First-principles data

the gas-phase ligand exchange VCl4 + Al(C2H5)3 → V(C2H5)Cl3 + Al(C2H5)2Cl was studied in ωB97X-D3(BJ), where its V-C distance (new bond in the first product) equals 1.96 Å, its V-C Mayer bond order (new bond in the first product) equals 1.10, its Hirshfeld charge on the V in the first product equals 0.33 e, its Al-Cl distance (new bond in the second product) equals 2.11 Å, its Al-Cl Mayer bond order (new bond in the second product) equals 1.14 and its Hirshfeld charge on the Al in the second product equals 0.56 e.